{"compound": "Ga2SeS", "system": "sheet", "method": "GGA-PBEsol", "remark": "without LO-TO splitting", "top optical phonon [cm-1]": 339}
{"compound": "SnSi₅Ge₆", "space_group": "Pmm2, orthorhombic", "method": "AM05", "remark": "doubtful: the gap is so narrow that the bands may be inverted", "mean electron mass [m_e]": 0.27}
{"compound": "Na₂NiO₂", "space_group": "I4/mmm, tetragonal", "method": "AM05", "net moment [μB/atom]": 0.40}
{"compound": "MoVS2Se2", "space_group": "P3m1", "system": "-2.4% biaxial strain in the (0001) plane", "method": "LDA", "largest spin moment on one atom [μB]": 0.491}